Computed values

CaPdAlSi₂ [I4̄m2] was studied in AM05, where its formation energy equals -0.7 eV/atom.
LiSr2NS [P4/mmm] was studied in RPA@r2SCAN, where its formation energy equals -1.3 eV/atom.
Ni₄InGe₃ [Im3̄m] was studied in PBEsol, where its formation energy equals -0.1 eV/atom.
Ba₂GeTe₂F₂ [P4̄m2] was studied in r2SCAN, where its formation energy equals -2.3 eV/atom.
LaScCS [R3m] was studied in PBEsol, where its formation energy equals -1.2 eV/atom.
RuRh4Al5 [P4/m] was studied in LDA (remark: doubtful: it includes the strain energy of another functional's geometry), where its formation energy equals -1.0 eV/atom.
YLuPBiO₈ [I4̄m2] was studied in LDA (remark: doubtful: it includes the strain energy of another functional's geometry), where its formation energy equals -2.7 eV/atom.
Within r2SCAN, CsRbS₂ [Imm2] is found to have a formation energy of -1.1 eV/atom.
Within optB88-vdW, Sc₂H₂IBr₃ [P3m1] is found to have a formation energy of -1.6 eV/atom.
Ca₂AuCu [Amm2] was studied in HSE06 (remark: doubtful: it includes the strain energy of another functional's geometry), where its formation energy equals -0.4 eV/atom.
NaInRuH₆ [P312] was studied in r2SCAN, where its formation energy equals -0.1 eV/atom.
Within WC, NaLiTiF6 [P312] is found to have a formation energy of -3.2 eV/atom.